Calculated properties

CoSi in #198, I at a vacancy trap on the Si sublattice / r2SCAN (remark: not checked against measurements; the small cell strains the interstitial, raising its energy) / log10 of the vacancy concentration per host atom required to trap 50% of the I at 100 °C: -116.1 / log10 of the vacancy concentration per host atom required to trap 50% of the I at 400 °C: -64.2 / log10 of the vacancy concentration per host atom required to trap 50% of the I at 800 °C: -40.1
Pd in #225, I bound to a monovacancy / r2SCAN (remark: not checked against measurements; run without spin, though r2SCAN would give the crystal moments; the small cell strains the interstitial, raising its energy) / log10 of the vacancy concentration per host atom required to trap 50% of the I at 100 °C: -65.2 / log10 of the vacancy concentration per host atom required to trap 50% of the I at 400 °C: -36.1 / log10 of the vacancy concentration per host atom required to trap 50% of the I at 800 °C: -22.7
RhAl in #221, I at a vacancy trap on the Al sublattice / r2SCAN (remark: not checked against measurements; the small cell strains the interstitial, raising its energy) / log10 of the vacancy concentration per host atom required to trap 50% of the I at 100 °C: -99.8 / log10 of the vacancy concentration per host atom required to trap 50% of the I at 400 °C: -55.3 / log10 of the vacancy concentration per host atom required to trap 50% of the I at 800 °C: -34.6